First-principles data

formula; space group; system; method; remark; result
HgBe₃S₂Se₂; Pmm2, orthorhombic; (010) biaxial strain, ε = +2%; PBEsol+D3(BJ); -; conduction-band effective mass 0.22 m_e
Mg₂SnSiN₄; I4̄, tetragonal; (001) biaxial strain, ε = -2%; vdW-DF-cx; -; conduction-band effective mass 0.27 m_e
GeSi₂N₄; P2₁/m, monoclinic; +2% (001) biaxial strain, out-of-plane dimension fixed; vdW-DF; -; calculated band-gap energy 3.66 eV
α-Zr; P63/mmc; -; EAM (force field); -; wavenumber of the lowest-lying optical phonon at the Brillouin zone centre (negative if imaginary) 86.94 cm-1
BiTaSe4; I41/a; -; PET-MAD-S 1.6 (machine-learned potential); -; formation energy per atom -0.45 eV atom⁻¹
VMoGe₂Si₂; F222, orthorhombic; fixed TiMoGe₂Si₂ cell; r²SCAN; -; "average nearest-neighbor distance 2.544 Å; average distance from the V site to its 14 nearest neighbors 2.864 Å"
Ba2SnTiO6; Amm2; -; r²SCAN; -; volume per atom 13.6 Å^3/atom
LiInO₂; I4₁/amd, tetragonal; (001) biaxial strain, ε = -2.4%; PET-OMat-S (machine-learned potential); -; volume per atom 11.4 Å^3/atom
Mo₆IrPt; Pm3̄, cubic; -; GGA-PBEsol; -; "unit cell dimension a 4.952 Å; theoretical density 13.17 g/cm3; average nearest-neighbor distance 2.542 Å"
SrCaNCl; R3m; -; GGA-PBEsol; -; bulk modulus K 58 GPa
Ga₃Y₂Sb₅; Imm2, orthorhombic; -; PET-MAD-S 1.6 (machine-learned potential); doubtful: it relaxed to a cell whose proportions differ from the given one's by over 8%; "shear modulus (VRH average) 11.13 GPa; VRH Young's modulus 30.46 GPa; ν_VRH 0.368; longitudinal sound velocity vl (polycrystalline) 3.149 km/s; speed of sound (shear waves, polycrystal) 1.437 km/s; Debye characteristic temperature from elastic data 154.0 K"
WMoS4; -; sheet, +1.5% biaxial strain in its plane; RPBE; -; ionization potential (IP) 5.51 eV
GeTe; -; atomically thin sheet; HSE03; -; calculated band-gap energy 0.74 eV
Hf₄ZrN₅; I4/mmm, tetragonal; (001) biaxial strain, ε = +1%; r²SCAN; -; perpendicular strain ε⊥ along the (001) normal -0.491 %
AgCuSn; I4/mmm, tetragonal; uniaxially strained by -1.2% along [110]; GGA-PBE; -; "unit cell dimension a 4.211 Å; unit-cell parameter c 12.83 Å; theoretical density 8.474 g/cm3; average nearest-neighbor distance 2.744 Å; minimum first-shell coordination distance d_min of Sn 2.805 Å; maximum first-shell Sn–neighbour separation r_max 3.005 Å"
Sn₃S₂Se; P3̄m1, trigonal; -; PET-MAD-S 1.6 (machine-learned potential); -; "shear modulus (VRH average) 27.22 GPa; VRH Young's modulus 69.81 GPa; elastic stiffness coefficient c11 88.53 GPa; elastic stiffness coefficient c12 30.31 GPa; elastic stiffness coefficient c13 41.67 GPa; elastic stiffness coefficient c33 75.99 GPa"